Simulation summary

crystal & method & remark & result \\
\hline
C on N's site beside a vacancy of N in free-standing monolayer h-BN & dielectric-dependent range-separated hybrid r2SCAN & - & stable charge state at midgap Fermi level 0.00 e; maximum stable charge state 1 e; smallest stable q (signed) -1 e \\
substitutional Zn on the Se site in freestanding 2H-WSe$_2$ monolayer & r2SCAN+rVV10 & - & stable charge state at midgap Fermi level 0.00 e \\
Ni_Pt + V_Se complex in suspended monolayer 1T-PtSe$_2$ & dielectric-dependent range-separated hybrid r2SCAN & - & stable charge state at midgap Fermi level 0.00 e; maximum stable charge state 1 e; smallest stable q (signed) -1 e \\
free-standing Janus WSSe ML (2H) containing Cr at one W site & r2SCAN+rVV10 & - & stable charge state at midgap Fermi level 0.00 e \\
Mn on Mo's site beside an adatom of H in free-standing monolayer 2H-MoTe2 & r2SCAN+rVV10 & - & stable charge state at midgap Fermi level 0.00 e \\
interstitial H inside the layer in free-standing monolayer GaS & r2SCAN+rVV10 & - & stable charge state at midgap Fermi level 1 e \\
C on Se's site beside a vacancy of Se in the same plane in free-standing monolayer 2H-MoSe2 & dielectric-dependent range-separated hybrid r2SCAN & a charge is only barely stable & stable charge state at midgap Fermi level 0.00 e; maximum stable charge state 1 e; smallest stable q (signed) -2 e \\